First-principles data

With r²SCAN, we obtain for the perfect 60° dislocation in InP (F-43m) (Burgers vector 1/2⟨110⟩, line along ⟨110⟩, glide plane (111), core structure: glide set, with a 5/7 ring and a single period, dipole array with cores 20 Å apart) (remark: not checked against measurements) a dislocation core energy per unit length (core radius rc = b), average of the In and P cores of 0.274 eV/Å, a mean line energy of the In and P cores, including core and elastic contributions of 0.818 eV/Å, a prelogarithmic energy factor of 0.384 eV/Å and a volume change per unit dislocation length, In/P core average of 0.1 Å³/Å.